{"formula": "HfSn", "case": "(11-20) film, about 8 Å thick, with Rh for the outermost Hf", "xc": "PBEsol", "avg. NN distance rNN [Å]": 2.765, "thickness between the outermost atoms [Å]": 6.199}
{"formula": "TaMoSe4", "sg": "Cm", "case": "freestanding sheet, 4L", "xc": "PBE+D3(BJ)", "avg. NN distance rNN [Å]": 2.554, "thickness between the outermost atoms [Å]": 22.08, "mean layer spacing [Å]": 6.234}